1. Cl replacing Cu at the (211) twin in θ CuAl2, one solute atom per 0.74 nm²: r2SCAN (remark: not checked against measurements; may depend strongly on the coverage) free-surface segregation energy from its most stable form, off the lattice sites beside an empty Cu site, in bulk CuAl2 (negative if bound) (solute at its most stable site on either fracture surface) -4.34 eV